Relaxed structures from a DFT study of these cases:
- perovskite BaTiO3 with 4 Nd for Ba and 4 Al for Ti in 8 formula units; one quasi-random cell, stress-free
- perovskite NdAlO3; stress-free

They can include metastable forms, forms that only their symmetry keeps from distorting, and reference structures, such as a clean host or a free molecule. Many lattices were held, and may come from another functional. Learned potentials proposed many of the starting structures, and made any amorphous part.

A crystal, started in the perovskite structure (4 Al, 4 Ba, 4 Nd, 24 O and 4 Ti atoms), loosely relaxed in PBEsol with the lattice free:
40
Lattice="7.741 0.0032 -0.0035 0.0032 7.73 -0.0019 -0.0035 -0.0019 7.7247" pbc="T T T"
O 2.16 5.923 0.002
O 3.893 1.905 1.629
O 5.786 0.004 1.837
O 2.132 3.88 1.76
Ti 1.967 1.958 1.908
Ti 5.805 1.959 1.893
Al 1.976 5.792 1.922
Al 5.799 5.812 1.914
O 1.952 0.012 2.001
O 5.69 3.903 1.979
O 0.017 5.684 1.951
O 3.889 5.775 1.993
O 0.02 2.105 2.141
Ba 3.923 0.015 3.848
Nd 3.941 4.032 3.833
Nd 7.587 3.977 3.843
O 1.909 5.529 3.842
Ba 7.702 7.716 3.849
O 5.627 2.051 3.858
O 2.207 2.186 3.857
O 5.857 5.711 3.85
O 0.017 2.098 5.57
O 1.959 0.006 5.706
O 5.685 3.885 5.709
O 3.9 5.788 5.706
Ti 1.964 1.982 5.786
Al 5.795 1.974 5.786
O 0.006 5.694 5.767
Ti 1.965 5.809 5.776
Al 5.799 5.809 5.784
O 5.768 0.017 5.882
O 2.133 3.878 5.963
O 3.899 1.904 6.075
O 1.818 1.833 7.713
O 5.913 2.018 7.707
Ba 7.737 3.908 7.717
Nd 3.936 3.957 7.715
O 5.606 5.768 7.709
Nd 3.977 7.712 7.685
Ba 7.74 7.678 7.712

A crystal, started in the perovskite structure (AlBaNdTiO6), loosely relaxed in PBEsol with the lattice free:
{"group": "Cc", "cell": {"a": 10.913, "b": 10.923, "c": 7.764, "beta": 90.15}, "sites": [["Al", "4a", 0.0012, 0.2526, 0.7453], ["Al", "4a", 0.249, 0.4993, 0.7444], ["Ba", "4a", 0.2519, 0.2541, 0.9962], ["Ba", "4a", 0.4966, 0.4983, 0.9989], ["Nd", "4a", 0.0094, 0.4998, 0.986], ["Nd", "4a", 0.2518, 0.2614, 0.4813], ["O", "4a", 0.0043, 0.2649, 0.4984], ["O", "4a", 0.1086, 0.3923, 0.7479], ["O", "4a", 0.1226, 0.1225, 0.259], ["O", "4a", 0.1348, 0.3692, 0.2517], ["O", "4a", 0.1393, 0.1382, 0.7317], ["O", "4a", 0.2398, 0.4911, 0.4961], ["O", "4a", 0.2605, 0.0059, 0.9988], ["O", "4a", 0.3625, 0.3625, 0.7362], ["O", "4a", 0.3669, 0.1357, 0.2681], ["O", "4a", 0.3787, 0.378, 0.2532], ["O", "4a", 0.3961, 0.1047, 0.7406], ["O", "4a", 0.4995, 0.2446, 0.4963], ["Ti", "4a", 0.001, 0.2519, 0.2429], ["Ti", "4a", 0.2533, 0.0004, 0.7417]]}

A crystal, started in the perovskite structure (AlBaNdTiO6), relaxed in PBEsol with the lattice free:
{"group": "Cc", "cell": {"a": 10.905, "b": 10.947, "c": 7.743, "beta": 90.07}, "sites": [["Al", "4a", 0.2462, 0.4999, 0.7508], ["Al", "4a", 0.4974, 0.2471, 0.2511], ["Ba", "4a", 0.248, 0.2568, 0.0014], ["Ba", "4a", 0.4951, 0.4984, 0.0006], ["Nd", "4a", 0.0037, 0.4964, 0.5024], ["Nd", "4a", 0.2432, 0.2654, 0.4997], ["O", "4a", 0.0107, 0.2438, 0.5019], ["O", "4a", 0.1197, 0.3814, 0.2652], ["O", "4a", 0.1216, 0.3767, 0.733], ["O", "4a", 0.1257, 0.1271, 0.7631], ["O", "4a", 0.1278, 0.1297, 0.24], ["O", "4a", 0.2379, 0.4992, 0.0006], ["O", "4a", 0.2594, 0.0301, 0.5017], ["O", "4a", 0.3662, 0.3672, 0.2686], ["O", "4a", 0.3678, 0.3707, 0.7356], ["O", "4a", 0.3793, 0.1196, 0.781], ["O", "4a", 0.3824, 0.1169, 0.2237], ["O", "4a", 0.4859, 0.2241, 0.4998], ["Ti", "4a", 0.2503, 0.0007, 0.7496], ["Ti", "4a", 0.4966, 0.2482, 0.7508]]}

A crystal, started in the perovskite structure (AlBaNdTiO6), relaxed in r2SCAN+rVV10 with the lattice free:
{"group": "Cc", "cell": {"a": 10.927, "b": 10.951, "c": 7.761, "beta": 90.03}, "sites": [["Al", "4a", 0.246, 0.4999, 0.7509], ["Al", "4a", 0.4976, 0.247, 0.2511], ["Ba", "4a", 0.2481, 0.2559, 0.0013], ["Ba", "4a", 0.4947, 0.4985, 0.0007], ["Nd", "4a", 0.0045, 0.4973, 0.5026], ["Nd", "4a", 0.2444, 0.2643, 0.5002], ["O", "4a", 0.0093, 0.2482, 0.5023], ["O", "4a", 0.1198, 0.3814, 0.2618], ["O", "4a", 0.1209, 0.3776, 0.7371], ["O", "4a", 0.1258, 0.1282, 0.758], ["O", "4a", 0.1278, 0.1299, 0.2446], ["O", "4a", 0.2378, 0.4985, 0.5007], ["O", "4a", 0.2588, 0.0238, 0.5014], ["O", "4a", 0.3665, 0.3678, 0.2662], ["O", "4a", 0.3675, 0.3712, 0.7378], ["O", "4a", 0.3791, 0.1199, 0.7729], ["O", "4a", 0.3818, 0.1179, 0.2308], ["O", "4a", 0.4871, 0.2281, 0.4994], ["Ti", "4a", 0.2504, 0.0005, 0.75], ["Ti", "4a", 0.497, 0.2483, 0.7508]]}

A crystal, started in the perovskite structure (AlBaNdTiO6), relaxed in LDA with the lattice free:
{"group": "Cc", "cell": {"a": 10.816, "b": 10.858, "c": 7.678, "beta": 90.07}, "sites": [["Al", "4a", 0.2464, 0.4999, 0.7508], ["Al", "4a", 0.4974, 0.2473, 0.251], ["Ba", "4a", 0.248, 0.2567, 0.0013], ["Ba", "4a", 0.495, 0.4984, 0.0007], ["Nd", "4a", 0.0038, 0.4968, 0.5022], ["Nd", "4a", 0.2434, 0.2647, 0.4998], ["O", "4a", 0.0105, 0.2445, 0.5021], ["O", "4a", 0.1198, 0.3813, 0.2645], ["O", "4a", 0.1213, 0.377, 0.7339], ["O", "4a", 0.1257, 0.1274, 0.7621], ["O", "4a", 0.1278, 0.1297, 0.2409], ["O", "4a", 0.2381, 0.4997, 0.0006], ["O", "4a", 0.2596, 0.0294, 0.5015], ["O", "4a", 0.3663, 0.3675, 0.2681], ["O", "4a", 0.3677, 0.3708, 0.736], ["O", "4a", 0.3794, 0.1195, 0.78], ["O", "4a", 0.3822, 0.1173, 0.2247], ["O", "4a", 0.4857, 0.2249, 0.4996], ["Ti", "4a", 0.2503, 0.0005, 0.7499], ["Ti", "4a", 0.4967, 0.2483, 0.7508]]}
